DFT results

amorphous SiO2 at 4.1 OH per nm² with surface O-WF5* formed via O-H* + WF6 → O-WF5* + HF, H2 adsorbed, lateral cell area: 1.45 nm²
functional: r2SCAN+rVV10
remark: one patch of a glass that a learned potential made; the reference surface relaxed to a lower form; the slab has a lower form
shortest adsorbate–surface H–O distance (H of the adsorbate, O of the surface): 2.60 Å
total Bader charge of the adsorbed molecule: 0.00 e

amorphous In-Ga-Zn-O (In:Ga:Zn = 2:2:1), O atom (bonded to 2 In and 1 Zn; 3.73 Å from the defect) at interstitial H (charge -1; as a hydroxyl; nearest metals Ga at 2.3 Å, Ga at 2.8 Å, In at 2.9 Å, Zn at 2.9 Å and In at 3.3 Å)
functional: DFT-r2SCAN
remark: such values missed their lab check; a learned potential made the glass; metals trap two of the electrons, and in HSE06 such forms are almost never as stable as charge +1; includes a lasting rearrangement of the glass
NQCC C_Q for ¹⁷O: 5.25 MHz
η (EFG): 0.45

the gas-phase reaction Al(C2H5)2(dmap) → Al(CH3N(CH2)CH2CH(CH3)O)(C2H5) + C2H6, dmap: 1-dimethylamino-2-propoxide
functional: RPBE//PBE0-D3(BJ)
remark: the same calculation in ωB97M-V missed its lab check on main-group barriers
ΔH‡ at 298 K for one step: 196.9 kJ mol⁻¹

[WOF4(OH)]⁻ in aqueous solution, octahedral, S = 0
functional: B3LYP-D4/C-PCM with no outer waters
max. harmonic vib. freq.: 3755 cm⁻¹

alpha-Al2O3, V_{Al} defect, net spin moment: 3 μB for charge +2, 2 μB for charge +1
functional: HSE06 + one-dimensional multiphonon theory
remark: the same atoms are lower as another defect; the carrier changes its orbital on the way; such values missed their lab check badly, and real capture can be far faster
direct NMP hole capture cross section, 300 K, charge state +1: 2.8e-19 cm²
direct NMP hole capture cross section, 150 K, charge state +1: 3e-20 cm²
direct NMP hole capture cross section, 450 K, charge state +1: 8.7e-19 cm²
nonradiative hole capture coefficient at 300 K, direct multiphonon emission, for a centre initially in charge state +1: 2.2e-12 cm³/s
apparent activation energy Eσ for hole capture at charge +1, from the cross-section near 300 K: 0.08 eV

cleavage of oxygen from surface-bound MoOI4, with MoI4 and O both staying adsorbed, on tetragonal MoSi2(112) terminated by silicon
functional: harmonic transition-state theory on optB88-vdW//rev-vdW-DF2
remark: the same calculation in rev-vdW-DF2 missed its lab check on barriers; an earlier saddle may be higher
lg(k_rev/s⁻¹) at 300 °C, site-normalised, unit coverages: 8.2
log10 of the probability of reaction per surface impingement from the gas at 300 °C: 0.0

SiCl4 adsorbed on fluorinated anatase TiO2(001), with 4.7 terminal F per nm², molecular adsorbate, areal density 0.78 nm⁻²
functional: r2SCAN+rVV10
remark: the real surface's reconstruction is left out
minimum Cl-Ti distance between adsorbate Cl and surface Ti: 2.42 Å
minimum Si-O distance between adsorbate Si and surface O: 1.66 Å
largest Si-Cl bond length change upon adsorption: 0.269 Å

amorphous indium zinc oxide with an atomic In:Zn ratio of 1:3, O atom (bonded to 2 In and 2 Zn at 1.96 to 2.18 Å), melt-quench model no. 4, without defects
functional: LAK on r2SCAN geometries
remark: such values missed their lab check; a learned potential made the glass
NQCC C_Q for ¹⁷O: -2.76 MHz

dissociation of adsorbed SiCl4 into adsorbed SiCl3 and an adsorbed Cl atom on Si-terminated MnP-type RhSi(011) (axes b < a < c)
functional: RPBE//rev-vdW-DF2
transition-state energy referenced to the vapor-phase reactant: 1.44 eV

surface reaction SiHCl2_ads → SiHCl_ads + Cl_ads on single-crystal W(110)
functional: harmonic transition-state theory on rev-vdW-DF2
remark: this method missed its lab check on barriers; the saddle is mainly another motion than the bond's breaking
log10(kf/s⁻¹) at 200 °C: 12.3
log10(kf/s⁻¹) at 300 °C: 12.3
log10(kf/s⁻¹) at 400 °C: 12.3
lg(k_rev/s⁻¹) at 300 °C, site-normalised, unit coverages: 3.3

TaCl4⁺ + H + 2e⁻ channel in electron ionization of gaseous TaHCl4
functional: r2SCAN-D4//ωB97X-D3(BJ)
remark: not checked against measurements
0 K thermochemical threshold energy: 9.51 eV

the reaction CH3CH2OH* → CH3CH2O* + H* on Cu(111)
functional: harmonic transition-state theory on r2SCAN+rVV10//rev-vdW-DF2
remark: the same calculation in rev-vdW-DF2 missed its lab check on barriers
log10(kf/s⁻¹) at 200 °C: 3.4
log10(kf/s⁻¹) at 300 °C: 5.0
log10(kf/s⁻¹) at 400 °C: 6.2
lg(k_rev/s⁻¹) at 300 °C, site-normalised, unit coverages: 2.0
log10 of the probability of reaction per surface impingement from the gas at 300 °C: -5.5

monoclinic HfO2 (space group P21/c, #14), Al_{Hf} defect, charge +1, spin 1, about C1 symmetry, nucleus: O with 3 Hf at 2.05 to 2.15 Å, 4.65 Å from the atom with the most spin
functional: PBEsol on HSE06 geometries
remark: a lower, rearranged state exists; the sign means little, as η is near 1
¹⁷O CQ: -1.11 MHz

gas-phase reaction AsH2Ph → AsH + C6H6
functional: CCSD(T)//PBE0-D3(BJ)
remark: not checked against measurements
reaction enthalpy at 298 K: 123.1 kJ mol⁻¹

surface reaction Ta(NH)I3(ads) + H(ads) → Ta(NH)I2(ads) + HI(ads) on N-terminated ε-TaN(10-11)
functional: harmonic transition-state theory on RPBE//rev-vdW-DF2
remark: probably too high; only an estimate, as no saddle converged; a reactant or product has no intact minimum
lg(k_rev/s⁻¹) at 300 °C, site-normalised, unit coverages: 0.7

gas-phase dissociative ionization e⁻ + Hf(MeCp)Me → Hf(MeCp)⁺ + CH3 + 2 e⁻
functional: ωB97M-V//ωB97X-D3(BJ)
remark: not checked against measurements; spin-contaminated; a ground state's spin is unsure
0 K thermochemical threshold energy: 9.00 eV

Al (space group Fm-3m), Ti on Al's site at the intrinsic stacking fault on (111), relative to its site in the bulk
functional: RPBE on rescaled r2SCAN geometries (VASP)
remark: not checked against measurements; the reference site may not be converged
site energy at 1.2 Å from the fault center (hexagonal stacking): -0.049 eV
segregation energy in a cubic-stacked layer 3.5 Å from the fault centre: -0.005 eV

the fourth transition state in the aqueous cleavage of the Si-O bond of SiF3-OSi(NH2)3 (a cluster model of silicon oxynitride) by HF with H3O⁺, 3 further explicit waters, etchant at 1 mol/L, its parts already together, associative path; at this point: Si-O breaks and H transfer
functional: B3LYP-D4/C-PCM
r(Si–O_leaving): 2.097 Å
imaginary frequency (absolute value): 116 cm⁻¹

GaAl7N8 (space group Cm), Si on Al's site, an ordered alloy, on the 4b site with 4 N neighbours at a mean 1.89 Å
functional: DD-RSH-CAM
remark: a further charge may be stable; this method missed its lab check
maximum stable charge state: 1 e
minimum stable charge state: 0.00 e

amorphous Si3N4 with surface densities of 4.3 NH2 and 4.3 NH per nm², bis(cyclopentadienyl)dimethylhafnium adsorbed on a full inhibitor layer of butanal (bound by butanal → C4H8O*; 0.9 per nm²), lateral cell area: 1.16 nm²
functional: r2SCAN+rVV10
remark: not checked against measurements; one patch of a glass that a learned potential made; the slab has a lower form
molecular adsorption energy (negative if bound): -0.89 eV

gaseous TiH3(SH)⁺, doublet, rearranged, cation of: trihydrido(sulfanyl)titanium
functional: ωB97X-D3(BJ)
closest Ti-H distance: 1.663 Å
Ti–S distance: 2.210 Å

amorphous gallium zinc oxide with an atomic Ga:Zn ratio of 1:2, Zn atom (neighbours O at 1.91, 1.91 and 2.03 Å; H at 1.71 Å; nearest metal Zn at 2.61 Å; 1.71 Å from the defect) at an O vacancy holding two H (charge 0; as two H on metals; the missing O was bonded to 1 Ga and 3 Zn; nearest metals Zn at 1.6 Å, Ga at 1.9 Å, Zn at 1.9 Å, Zn at 3.0 Å and Zn at 3.2 Å)
functional: DFT-r2SCAN
remark: such values missed their lab check; a learned potential made the glass
zinc-67 quadrupolar coupling C_Q: 21.0 MHz
η (EFG): 0.42

gaseous TaS, name: tantalum monosulfide
functional: r2SCAN-D4//ωB97X-D3(BJ)
remark: not checked against measurements; includes a large, rough spin-orbit shift
anion vertical detachment energy: 1.24 eV

amorphous InGaZnO4 cooled from the melt at 270 K/ps, O atom (neighbours Ga at 1.83 Å (which has 4 O), Zn at 2.07 Å (4 O), In at 2.19 Å (5 O), In at 2.40 Å (6 O)), sample from quench run 2, no defects, structurally rearranged to lower energy, line broadening of 1 eV, absolute energy scale set by the measured peak of ZnO
functional: r2SCAN with half a core hole
remark: not checked against measurements; a learned potential made the glass
peak absorption cross section at the oxygen K edge (1st peak out of 3): 1.09 Mb
O K-edge absorption cross section at the 2nd of 3 peaks: 1.01 Mb
O K-edge NEXAFS cross section at the 3rd of 3 maxima: 1.00 Mb

amorphous Ta2O5 surface with an OH density of 4.7 nm⁻², reaction O-H* + Ti(OiPr)4 → O-Ti(OiPr)3* + iPrOH (first ligand exchange), 1.27 nm² slab cell
functional: transition-state theory on HSE06-D3(BJ)//r2SCAN+rVV10
remark: r2SCAN+rVV10 missed its lab check on barriers; one patch of a glass that a learned potential made; the products lie above the transition state
base-10 logarithm of the rate constant (s⁻¹) at 100 °C, with the adsorbed state as the initial state: 4.5
base-10 logarithm of the rate constant (s⁻¹) at 200 °C, with the adsorbed state as the initial state: 6.3
base-10 logarithm of the rate constant (s⁻¹) at 300 °C, with the adsorbed state as the initial state: 7.4
base-10 logarithm of the rate constant (s⁻¹) at 400 °C, with the adsorbed state as the initial state: 8.2

NiAl (space group Pm-3m, #221), suspended (100)-oriented film, 0.72 nm in thickness,, 5 atomic layers, Al-terminated on both sides, ordered Cl adlayer of 6.1 atoms/nm² on the top surface, T = 300 K, transport along [010]
functional: RPBE on rescaled r2SCAN geometries
remark: not checked against measurements; for the clean film: a slightly lower magnetic state may exist
ballistic conductance ratio G/G_clean (same crystallographic direction): 0.637

monolayer MoS2, after adsorbing 2.9 F per nm², 1.40 nm² cell
functional: r2SCAN+rVV10
remark: a rebuilt layer, which a real surface needn't reach; its electronic state is in doubt
valence band maximum of the slab relative to vacuum: -5.95 eV
slab EC relative to the vacuum level: -5.60 eV

surface reaction CH2NH_ads → CHNH_ads + H_ads on single-crystal Ir(111)
functional: optB88-vdW//rev-vdW-DF2
remark: the same calculation in rev-vdW-DF2 missed its lab check; the saddle has no imaginary mode on a rigid slab
activation energy from the adsorbed reactant: 0.77 eV
transition-state energy referenced to the vapor-phase reactant: -1.04 eV

Pt(MeCp)Me3 adsorbed on Ge(100)-(2×1), with one H on each dimer atom, molecular adsorbate, areal density 0.78 nm⁻²
functional: HSE06-D3//r2SCAN+rVV10
remark: not checked against measurements
adsorption energy E_ads (negative = exothermic): -0.71 eV

zinc-blende Ge0.5Si0.5, Fe_{i} defect
functional: DFT-r2SCAN
iron Bader net charge at a total defect charge of +1: 0.40 e
iron Bader net charge at a total defect charge of 0: 0.22 e

aqueous conversion of [In(C4H5NO4)(H2O)3]⁺ (octahedral, singlet, ligand bound by 1 amine N and 2 carboxyl O) to [In(C4H5NO4)(H2O)4]⁺ (capped trigonal prismatic, singlet, ligand bound by 1 amine N and 2 carboxyl O), balanced by liquid water; ligand, in any protonation state: L-aspartate
functional: PBE0-D3(BJ)/SMD//B3LYP-D4 with no outer waters
remark: not checked against measurements
standard Gibbs energy change (ΔG°, 25 °C): 18.6 kJ mol⁻¹

gas-phase dissociative electron attachment e⁻ + InMeBr2 → InMeBr⁻ + Br
functional: r2SCAN-D4//ωB97X-D3(BJ)
remark: not checked against measurements
0 K thermochemical threshold energy: 1.36 eV